{"compound": "Sn-doped AlSb (F-43m, 5.4×10²⁰ cm⁻³, 3.12% of Al sites substituted)", "system": "periodic array of neutral dopants, at the undoped r2SCAN+rVV10 lattice, no spin-orbit coupling", "method": "HSE06 on r2SCAN geometries", "remark": "not checked against measurements; the conduction band edge is ill-defined", "doping-induced shift ΔE of the lowest sublevel of the split CB edge for minority-spin electrons [eV]": -0.124, "spectral weight, lowest split CBM level (minority spin) [%]": 48, "dopant-induced shift ΔE of the second-lowest sublevel of the minority-spin conduction-band edge [eV]": 0.056, "spectral weight of the second-lowest-energy component of the split conduction band minimum in the minority-spin channel [%]": 50}
{"compound": "Se-site-doped 2H-MoSe₂ (P63/mmc) with an atomic ratio Ge/(Se + Ge) of 2.08% (6.7×10²⁰ cm⁻³)", "system": "bulk layered crystal, periodic array of neutral dopants, at the undoped r2SCAN+rVV10 lattice, no spin-orbit coupling", "method": "LAK on r2SCAN+rVV10 geometries", "remark": "not checked against measurements", "change in energy on doping of the lowest level arising from the conduction band edge splitting [eV]": -0.031, "CB-edge spectral weight in the lowest split level [%]": 40, "ΔE of the second-lowest split CBM level (doped minus undoped) [eV]": 0.040, "unfolding weight of the second CBM sublevel in order of increasing energy [%]": 47, "change in energy on doping of the third-lowest component of the split conduction band edge [eV]": 0.104, "spectral weight of level 3 (third-lowest in energy) of the split conduction band edge [%]": 9}
{"compound": "C-doped InSb (F-43m, 9.0×10²⁰ cm⁻³, 6.25% of Sb sites substituted)", "system": "periodic array of neutral dopants, at the undoped r2SCAN+rVV10 lattice, no spin-orbit coupling", "method": "TASK on r2SCAN geometries", "remark": "not checked against measurements", "change in energy on doping of the lowest level arising from the conduction band edge splitting [eV]": -0.360, "CB-edge spectral weight in the lowest split level [%]": 87, "ΔE of the second-lowest split CBM level (doped minus undoped) [eV]": 1.931, "unfolding weight of the second CBM sublevel in order of increasing energy [%]": 10}
{"compound": "InP (F-43m) with Pb on 1.56% of the In sites (3.1×10²⁰ cm⁻³)", "system": "periodic array of neutral dopants, at the undoped r2SCAN+rVV10 lattice, no spin-orbit coupling", "method": "LAK on r2SCAN geometries", "remark": "not checked against measurements; the conduction band edge is ill-defined", "doping-induced shift ΔE of the lowest sublevel of the split CB edge for minority-spin electrons [eV]": -0.259, "spectral weight, lowest split CBM level (minority spin) [%]": 39, "dopant-induced shift ΔE of the second-lowest sublevel of the minority-spin conduction-band edge [eV]": 0.119, "spectral weight of the second-lowest-energy component of the split conduction band minimum in the minority-spin channel [%]": 60}
{"compound": "S-doped SiGe (F-43m, 3.7×10²⁰ cm⁻³, 1.56% of Si sites substituted)", "system": "ordered alloy, periodic array of neutral dopants, at the undoped r2SCAN lattice, site symmetry -43m, no spin-orbit coupling", "method": "TASK on r2SCAN geometries", "remark": "not checked against measurements; another form is close in energy, and other methods may prefer it; its carriers are neither clearly free nor bound; the conduction band edge is ill-defined", "change in energy on doping of the lowest level arising from the conduction band edge splitting [eV]": -0.299, "CB-edge spectral weight in the lowest split level [%]": 25, "ΔE of the second-lowest split CBM level (doped minus undoped) [eV]": -0.003, "unfolding weight of the second CBM sublevel in order of increasing energy [%]": 40, "change in energy on doping of the third-lowest component of the split conduction band edge [eV]": 0.121, "spectral weight of level 3 (third-lowest in energy) of the split conduction band edge [%]": 33}
{"compound": "Zn2SnO4 (P4122) with W on 6.25% of the Sn sites (7.7×10²⁰ cm⁻³)", "system": "periodic array of neutral dopants, at the undoped r2SCAN lattice, no spin-orbit coupling", "method": "TASK on r2SCAN geometries", "remark": "not checked against measurements; dopant states pin the Fermi level, so the carrier count is an estimate", "majority-spin energy shift due to doping of the lowest-lying state of the split conduction band bottom [eV]": -0.019, "spectral weight of the lowest-energy component of the split conduction band edge Ec for majority-spin electrons [%]": 28, "majority-spin energy shift due to doping of the second-lowest-lying level of the split conduction band bottom [eV]": 0.054, "spectral weight of level 2 (second-lowest in energy) of the split conduction band edge, majority spin [%]": 70}